Calculated properties

formula	symmetry	functional	result
NbPd2Au	Pmmn	r²SCAN	unscreened plasma frequency 4.13 eV; root-mean-square Fermi velocity 4.17 ×10⁵ m/s; electrical resistivity times electron MFP 13.4 ×10⁻¹⁶ Ω m²; smallest principal plasma frequency 2.98 eV; ωp,max 5.78 eV; best-axis ρλ 6.96 ×10⁻¹⁶ Ω m²
ZnCuPd	I4mm	r²SCAN	unscreened plasma frequency 7.14 eV; root-mean-square Fermi velocity 8.34 ×10⁵ m/s; electrical resistivity times electron MFP 8.94 ×10⁻¹⁶ Ω m²; smallest principal plasma frequency 6.74 eV; ωp,max 7.89 eV; best-axis ρλ 8.66 ×10⁻¹⁶ Ω m²
Zr4Ag3Au	P4mm	r²SCAN	unscreened plasma frequency 4.01 eV; root-mean-square Fermi velocity 4.77 ×10⁵ m/s; electrical resistivity times electron MFP 15.5 ×10⁻¹⁶ Ω m²; smallest principal plasma frequency 3.79 eV; ωp,max 4.11 eV; best-axis ρλ 14.9 ×10⁻¹⁶ Ω m²
BaCaAu2	Amm2	r²SCAN	unscreened plasma frequency 3.79 eV; root-mean-square Fermi velocity 4.96 ×10⁵ m/s; electrical resistivity times electron MFP 18.8 ×10⁻¹⁶ Ω m²; smallest principal plasma frequency 2.95 eV; ωp,max 4.35 eV; best-axis ρλ 15.4 ×10⁻¹⁶ Ω m²
TlAuSb	Pna2_1	r2SCAN+rVV10	unscreened plasma frequency 2.09 eV; root-mean-square Fermi velocity 5.26 ×10⁵ m/s; electrical resistivity times electron MFP 62.5 ×10⁻¹⁶ Ω m²; smallest principal plasma frequency 1.72 eV; ωp,max 2.56 eV; best-axis ρλ 43.9 ×10⁻¹⁶ Ω m²
Sn2IrY6	P-62m	r²SCAN	unscreened plasma frequency 1.84 eV; root-mean-square Fermi velocity 2.12 ×10⁵ m/s; electrical resistivity times electron MFP 36.4 ×10⁻¹⁶ Ω m²; smallest principal plasma frequency 1.55 eV; ωp,max 2.31 eV; best-axis ρλ 25.3 ×10⁻¹⁶ Ω m²
antiperovskite SnFe3N	-	r²SCAN	unscreened plasma frequency 3.52 eV; root-mean-square Fermi velocity 3.17 ×10⁵ m/s; electrical resistivity times electron MFP 13.5 ×10⁻¹⁶ Ω m²; degree of transport spin polarisation 7 %
Ni2Pd5	C2/c	r²SCAN	unscreened plasma frequency 4.14 eV; root-mean-square Fermi velocity 3.30 ×10⁵ m/s; electrical resistivity times electron MFP 13.3 ×10⁻¹⁶ Ω m²; smallest principal plasma frequency 4.00 eV; ωp,max 4.27 eV; best-axis ρλ 12.1 ×10⁻¹⁶ Ω m²
Ta2TiSi6	C222	r²SCAN	unscreened plasma frequency 3.84 eV; root-mean-square Fermi velocity 6.26 ×10⁵ m/s; electrical resistivity times electron MFP 23.3 ×10⁻¹⁶ Ω m²; smallest principal plasma frequency 3.55 eV; ωp,max 4.25 eV; best-axis ρλ 22.0 ×10⁻¹⁶ Ω m²
Pt2NiY2	Immm	r²SCAN	unscreened plasma frequency 3.52 eV; root-mean-square Fermi velocity 3.40 ×10⁵ m/s; electrical resistivity times electron MFP 15.6 ×10⁻¹⁶ Ω m²; smallest principal plasma frequency 3.21 eV; ωp,max 4.04 eV; best-axis ρλ 12.6 ×10⁻¹⁶ Ω m²
Rh2UGe2	P4/nmm	r²SCAN	unscreened plasma frequency 3.21 eV; root-mean-square Fermi velocity 3.23 ×10⁵ m/s; electrical resistivity times electron MFP 16.2 ×10⁻¹⁶ Ω m²; smallest principal plasma frequency 1.88 eV; ωp,max 3.70 eV; best-axis ρλ 12.4 ×10⁻¹⁶ Ω m²
Al2GaSr6	Immm	r²SCAN	unscreened plasma frequency 1.76 eV; root-mean-square Fermi velocity 2.47 ×10⁵ m/s; electrical resistivity times electron MFP 45.5 ×10⁻¹⁶ Ω m²; smallest principal plasma frequency 1.05 eV; ωp,max 2.18 eV; best-axis ρλ 35.2 ×10⁻¹⁶ Ω m²
Ir2Ru3La8	C2/m	r²SCAN	unscreened plasma frequency 1.93 eV; root-mean-square Fermi velocity 3.69 ×10⁵ m/s; electrical resistivity times electron MFP 52.4 ×10⁻¹⁶ Ω m²; smallest principal plasma frequency 1.79 eV; ωp,max 2.02 eV; best-axis ρλ 48.5 ×10⁻¹⁶ Ω m²
Cu2RhNi5	Immm	r²SCAN	unscreened plasma frequency 5.39 eV; root-mean-square Fermi velocity 3.61 ×10⁵ m/s; electrical resistivity times electron MFP 7.41 ×10⁻¹⁶ Ω m²; smallest principal plasma frequency 5.33 eV; ωp,max 5.50 eV; best-axis ρλ 6.89 ×10⁻¹⁶ Ω m²
CaMg3Ag2	P6/mmm	r²SCAN	unscreened plasma frequency 5.88 eV; root-mean-square Fermi velocity 8.65 ×10⁵ m/s; electrical resistivity times electron MFP 13.3 ×10⁻¹⁶ Ω m²; smallest principal plasma frequency 5.13 eV; ωp,max 7.13 eV; best-axis ρλ 9.72 ×10⁻¹⁶ Ω m²
Nb4Sc2Si3C3	C2/c	r²SCAN	unscreened plasma frequency 3.29 eV; root-mean-square Fermi velocity 4.08 ×10⁵ m/s; electrical resistivity times electron MFP 20.1 ×10⁻¹⁶ Ω m²; smallest principal plasma frequency 2.54 eV; ωp,max 3.64 eV; best-axis ρλ 17.4 ×10⁻¹⁶ Ω m²
In5AgCa2	Cmcm	r²SCAN	unscreened plasma frequency 3.56 eV; root-mean-square Fermi velocity 5.84 ×10⁵ m/s; electrical resistivity times electron MFP 24.6 ×10⁻¹⁶ Ω m²; smallest principal plasma frequency 2.41 eV; ωp,max 4.25 eV; best-axis ρλ 18.3 ×10⁻¹⁶ Ω m²
Ca4IrO6	R-3c	r²SCAN	unscreened plasma frequency 0.22 eV; root-mean-square Fermi velocity 0.79 ×10⁵ m/s; electrical resistivity times electron MFP 846 ×10⁻¹⁶ Ω m²; smallest principal plasma frequency 0.15 eV; ωp,max 0.25 eV; best-axis ρλ 663 ×10⁻¹⁶ Ω m²
ordered Ti2Ta0.5Nb0.5	P-1	r²SCAN	unscreened plasma frequency 2.82 eV; root-mean-square Fermi velocity 2.06 ×10⁵ m/s; electrical resistivity times electron MFP 13.9 ×10⁻¹⁶ Ω m²; smallest principal plasma frequency 2.65 eV; ωp,max 3.05 eV; best-axis ρλ 12.1 ×10⁻¹⁶ Ω m²
Au3MgY2	P-3m1	r²SCAN	unscreened plasma frequency 4.10 eV; root-mean-square Fermi velocity 5.46 ×10⁵ m/s; electrical resistivity times electron MFP 17.0 ×10⁻¹⁶ Ω m²; smallest principal plasma frequency 4.02 eV; ωp,max 4.14 eV; best-axis ρλ 16.6 ×10⁻¹⁶ Ω m²
Cu2Ni9Fe	P4/mmm	r²SCAN	unscreened plasma frequency 5.66 eV; root-mean-square Fermi velocity 4.40 ×10⁵ m/s; electrical resistivity times electron MFP 9.13 ×10⁻¹⁶ Ω m²; smallest principal plasma frequency 5.60 eV; ωp,max 5.78 eV; best-axis ρλ 9.01 ×10⁻¹⁶ Ω m²
MnPt5Zn4	P4/mmm	r²SCAN	unscreened plasma frequency 4.66 eV; root-mean-square Fermi velocity 7.06 ×10⁵ m/s; electrical resistivity times electron MFP 16.9 ×10⁻¹⁶ Ω m²; smallest principal plasma frequency 4.55 eV; ωp,max 4.71 eV; best-axis ρλ 16.6 ×10⁻¹⁶ Ω m²
CrZnMg6O8	P4/mmm	r2SCAN+U	unscreened plasma frequency 1.85 eV; root-mean-square Fermi velocity 4.68 ×10⁵ m/s; electrical resistivity times electron MFP 68.6 ×10⁻¹⁶ Ω m²; smallest principal plasma frequency 0.29 eV; ωp,max 2.26 eV; best-axis ρλ 46.3 ×10⁻¹⁶ Ω m²
In2La6Sb	P-62m	r²SCAN	unscreened plasma frequency 1.65 eV; root-mean-square Fermi velocity 2.11 ×10⁵ m/s; electrical resistivity times electron MFP 41.1 ×10⁻¹⁶ Ω m²; smallest principal plasma frequency 1.14 eV; ωp,max 2.36 eV; best-axis ρλ 20.6 ×10⁻¹⁶ Ω m²